Formula & Space group & Case & Functional & Distance from the C atom to its nearest neighbour, As (charge +1) [Å] & Displacement of the C atom from the lattice site (charge +1) [Å] & Distance from the C atom to its nearest neighbour, As (charge 0) [Å] & Displacement of the C atom from the lattice site (charge 0) [Å] & Distance from the C atom to its nearest neighbour, As (charge -1) [Å] & Displacement of the C atom from the lattice site (charge -1) [Å] \\
\hline
Ga7AlAs8 & F-43m & C on Al's site, an ordered alloy & HSE & 2.11 & 0.01 & 2.12 & 0.00 & 1.98 & 1.09 \\